Cs2I6NaV (space group P-3m1) by hybrid DFT (HSE06) -> maximum atom-resolved spin moment 2.024 μB